Computed values

clean 2×1 Si(001) with all top-layer sites occupied by arsenic, neutral Bi atom on Si's site, surface cell area 2.36 nm²; RPBE//r2SCAN+rVV10 (remark: r2SCAN+rVV10 missed its lab check); segregation energy from the ninth atomic layer to the second atomic layer (negative if favourable) -0.78 eV; segregation energy from the ninth atomic layer to the third atomic layer (between the dimer rows) (negative if favourable) -0.32 eV; segregation energy from the ninth atomic layer to the fourth atomic layer (between the dimer rows) (negative if favourable) -0.25 eV; segregation energy from the ninth atomic layer to the fourth atomic layer (under a dimer row) (negative if favourable) 0.27 eV; segregation energy from the ninth atomic layer to the sixth atomic layer (negative if favourable) -0.01 eV
Ge(001)-2x1:Cl, neutral Bi atom on Ge's site, surface cell area 1.28 nm²; rev-vdW-DF2//r2SCAN+rVV10 (remark: r2SCAN+rVV10 missed its lab check); segregation energy from the ninth atomic layer to the second atomic layer (negative if favourable) -0.34 eV; segregation energy from the ninth atomic layer to the third atomic layer (between the dimer rows) (negative if favourable) -0.17 eV; segregation energy from the ninth atomic layer to the third atomic layer (under a dimer row) (negative if favourable) -0.23 eV; segregation energy from the ninth atomic layer to the fourth atomic layer (between the dimer rows) (negative if favourable) -0.19 eV; segregation energy from the ninth atomic layer to the fourth atomic layer (under a dimer row) (negative if favourable) -0.08 eV; segregation energy from the ninth atomic layer to the sixth atomic layer (negative if favourable) -0.11 eV
clean Si(001)-(2×1) surface, ε$_{xx}$ = ε$_{yy}$ = −1.5%, neutral N atom on Si's site, surface cell area 2.29 nm²; r2SCAN+rVV10 (remark: this method missed its lab check; includes a rearrangement of the surface; the dopant has lost some of that site's bonds); segregation energy from the ninth atomic layer to the second atomic layer (negative if favourable) -0.97 eV
Br-covered Si(001)-2×1, neutral S atom on Si's site, 2.36 nm² cell; rev-vdW-DF2//r2SCAN+rVV10 (remark: r2SCAN+rVV10 missed its lab check; the dopant has lost some of that site's bonds); segregation energy from the ninth atomic layer to the second atomic layer (negative if favourable) -0.18 eV